According to PBEsol, the PtPdSi$_{2}$(010) surface (space group Pmc2$_{1}$, no. 26) (6.0-Å-thick slab) has a WF of 4.93 eV.
According to LDA, the (001) surface of Ca4Sn2N (space group I41/amd) (21.5 Å film) has a WF of 3.38 eV.
According to HSE06, the Y$_{3}$GeTe$_{2}$(010) surface (space group C2/m, no. 12) (19.0-Å-thick slab) has a WF of 3.34 eV.
At the r2SCAN+SOC level, the HfV$_{3}$C$_{4}$(11$\bar{2}$0) surface (space group R$\bar{3}$m, no. 166) (7.5-Å-thick slab) shows a WF of 3.82 eV.
At the r²SCAN level, the Sc$_{2}$HfGe$_{2}$(100) surface (space group P4/mbm, no. 127) (10.7-Å-thick slab) shows a WF of 3.59 eV.
At the PBEsol level, the (100) surface of Al5P2Sb3 (space group Imm2) (6.2 Å film) (remark: doubtful) shows a WF of 5.05 eV.
According to r²SCAN, the Y$_{6}$In$_{2}$C(111) surface (space group Fm$\bar{3}$m, no. 225) (5.6-Å-thick slab) has a WF of 3.69 eV.
According to r²SCAN, a sheet of NbSnSe4 (space group C2/m) (1 layer) (remark: doubtful) has a WF of 5.48 eV.
According to PBEsol, the MoSi2-type Au$_{2}$Al(101) surface (9.3-Å-thick slab) has a WF of 4.75 eV.
At the PBEsol level, a (101) film of Mg5PdAg4 (about 13 Å thick ({510} on the underlying cubic axes)) shows a WF of 3.79 eV.
According to LDA, the Pd$_{4}$CuSn(100) surface (space group C2/m, no. 12) (9.0-Å-thick slab) has a WF of 5.06 eV.
According to HISS, the Ca$_{3}$MnGa$_{3}$Ge$_{2}$(10$\bar{1}$0) surface (space group P$\bar{6}$2m, no. 189) (18.1-Å-thick slab) has a WF of 2.95 eV.
According to HSE06, the (110) surface of TiPd2In (space group Fm-3m) (9.0 Å film) has a WF of 4.14 eV.
At the PBEsol level, a thin film exposing the (010) face of Fe$_{2}$CoPt$_{3}$ (~11 Å slab cut parallel to the {110} planes of the tetragonal parent structure) shows a WF of 5.06 eV.
According to PBEsol, the MoMnGaC(11$\bar{2}$0) surface (space group P$\bar{3}$m1, no. 164) (7.4-Å-thick slab) has a WF of 4.16 eV.
At the r2SCAN+D3(BJ)-ATM level, the Rb$_{2}$TaF$_{2}$Br$_{4}$(110) surface (space group C2/m, no. 12) (17.8-Å-thick slab) shows a WF of 3.66 eV.